Calculations on BeAg2SnTe2S2 (space group C2) with r2SCANh (remark: doubtful: it includes the strain energy of another functional's geometry) yield a ΔE_mix vs. I-4 BeAg2SnS4 and I-4 BeAg2SnTe4 of 32.61 meV atom⁻¹.
With PBEsol+D3(BJ), we obtain for BeAg2SnTe3S (space group P1) (remark: doubtful: it includes the strain energy of another functional's geometry) a ΔE_mix vs. I-4 BeAg2SnS4 and I-4 BeAg2SnTe4 of 13.95 meV atom⁻¹.